{"compound": "orthorhombic Al5Ru6P", "space_group": "Immm", "method": "SevenNet-l3i5 (machine-learned potential)", "remark": "without LO-TO splitting", "ω_max(Γ) [1/cm]": 329}
{"compound": "orthorhombic Zn4CdS3Te2", "space_group": "Imm2", "method": "MACE-MPA-0+D3(BJ) (machine-learned potential)", "remark": "without LO-TO splitting", "ω_max(Γ) [1/cm]": 287}